First-principles data

According to r2SCAN+rVV10, a freestanding HfO<sub>2</sub> membrane with (-111) faces and 6 cation layers, derived from the monoclinic P21/c polymorph (bare, doped with 1 Al for Hf and 1 interstitial H per 44 Å² cell, dopants in the outermost cation layer) (remark: not checked against measurements) has a solution energy (taking up corundum and H2O and giving off monoclinic HfO2) of -0.209 eV per Al and a change on doping in the vacuum-level step (face near the dopants minus far face) of -0.30 eV.